DFT results

Calculations on NiCoSi$_{4}$ (space group R-3m) with PBE yield a N(E) within ~0.4 eV of E$_{F}$ of 0.203 states/eV per atom.